{"formula": "diamond cubic Si", "sg": "Fd-3m, #227", "case": "substitutional tin impurity complexed with a substitutional platinum impurity, charge +1, spin 1/2, about Cs symmetry, nucleus: Si with 1 Pt at 2.34 Å and 3 Si at 2.34 to 2.39 Å, 4.04 Å from the atom with the most spin, mean of 2 alike", "xc": "PBEsol on HSE06 geometries", "remark": "the isotropic part lacks core polarization", "²⁹Si isotropic hyperfine coupling constant [MHz]": -14.4, "²⁹Si anisotropic hyperfine parameter b (with A∥ = a + 2b) [MHz]": -5.57}
{"formula": "4H-SiC", "case": "chlorine atom occupying a carbon lattice site complexed with an aluminum atom occupying a silicon lattice site, 4H polytype, charge +1, spin 1/2, on the hexagonal site of C and the hexagonal site of Si, about Cs symmetry, nucleus: Si with 4 C at 1.89 to 1.91 Å and 1 Si at 2.64 Å, 2.64 Å from the atom with the most spin", "xc": "HSE", "remark": "rough, as it's sensitive to the k-mesh; the isotropic part lacks core polarization", "²⁹Si isotropic hyperfine coupling constant [MHz]": -0.10, "²⁹Si anisotropic hyperfine parameter b (with A∥ = a + 2b) [MHz]": -1.36}